We ran DFT (r2SCAN) on SnInAg₅ [No. 15] and found that its mean density of states in a window of roughly ±0.4 eV centred on EF is 0.250 states/eV per atom.
When the (100) Ni₅Pd₂Co₂ surface [No. 12] (5.1-Å-thick slab) is calculated with hybrid DFT (HSE06), the net magnetic moment μ is 1.04 Bohr magnetons per atom.
When YbIr2 [Fd-3m] is calculated with DFT-PBEsol, the mean density of states in a window of roughly ±0.4 eV centred on EF is 0.872 states/eV per atom.
When a neutral In vacancy (site 4 of 6) in In6GaAlN8 [Cm] (32-atom cell, from the pure elements) is calculated with hybrid DFT (HSE06) (remark: doubtful: it includes the strain energy of another functional's geometry), the ΔEf is 6.28 eV.
When VBr2 [P-3m1] is calculated with r2SCAN+rVV10 (remark: not the ground state), the largest atomic spin magnetic moment is 2.716 μ_B.
When the point defect Ba_{Sr} in Pd₆Sr₂BSi [No. 166] (substitution level 1/8) is calculated with DFT-PBEsol, the mean density of states in a window of roughly ±0.4 eV centred on EF is 0.395 states/eV per atom.
We ran DFT (r2SCAN) on the (112̄0) CuPd surface [No. 166] (9.4-Å-thick slab) (remark: doubtful) and found that its mean density of states in a window of roughly ±0.2 eV centred on EF is 0.406 states/eV per atom.
We ran hybrid DFT (HSE06) on the (010) surface of Pd2Cu2Sn [C2/m] (8.0 Å film) and found that its theoretical bandgap energy is 0.00 eV.
We ran hybrid DFT (HSE06) on NiCu2Al [I-4m2] (remark: doubtful: it includes the strain energy of another functional's geometry) and found that its ΔEf is -0.27 eV/atom.
When Sb substituting for As in Y2ScAs2 [P4/mbm] (1 in 12) is calculated with DFT-PBEsol, the mean density of states in a window of roughly ±0.4 eV centred on EF is 0.747 states/eV per atom.
We ran hybrid DFT (HSE06) on the (100) GaZn₃Ca surface [No. 107] (8.3-Å-thick slab) and found that its theoretical bandgap energy is 0.00 eV.
When Zn5CdBe2S4Te4 [Cm] is calculated with hybrid DFT (HSE06), the average volume per atom is 23.4 A^3/atom.